DFT results

Calculations on tetragonal Ni₃Sn (space group I4/mmm, tetragonal) with DFT-PBEsol yield a bulk modulus B of 190 GPa.

With vdW-DF2, we obtain for monoclinic ordered In₀.₅Ga₀.₅Cl₃ (space group C2, monoclinic) a bulk modulus B of 19 GPa.

With SevenNet-l3i5 (machine-learned potential), we obtain for trigonal Mg₂O₃Zn (space group P3̄m1, trigonal) a bulk modulus B of 150 GPa.

Calculations on GaBSb2 (space group R3m) with DFT (r2SCAN) yield a bulk modulus B of 70 GPa.

Calculations on Sc2MnAuC (space group P4/mmm) with PET-OMat-S (machine-learned potential) (remark: not the ground state) yield a bulk modulus B of 118 GPa.

With DFT-PBEsol, we obtain for orthorhombic Be₃MgS₃Se (space group Pmm2, orthorhombic) a bulk modulus B of 81 GPa.

With hybrid DFT (HSE06), we obtain for tetragonal AlRu₂Y₃ (space group P4/mmm, tetragonal) a bulk modulus B of 93 GPa.

Calculations on NbW4Si3C8 (space group P3m1) with PET-MAD-S 1.6 (machine-learned potential) yield a bulk modulus B of 224 GPa.

Calculations on trigonal Al₂SSe₂ (space group P3̄m1, trigonal) with r2SCAN+rVV10 yield a bulk modulus B of 41 GPa.

With DFT-PBEsol, we obtain for cubic Mg₆W (space group Fm3̄m, cubic) a bulk modulus B of 56 GPa.

Calculations on Ca2HgO3 (space group P-3m1) with PBEsol+D3(BJ) (remark: doubtful: the cell is unstable against strain in DFT) yield a bulk modulus B of 129 GPa.

With DFT-PBEsol, we obtain for BaSrPd2Rh4In8 (space group P2/m) a bulk modulus B of 71 GPa.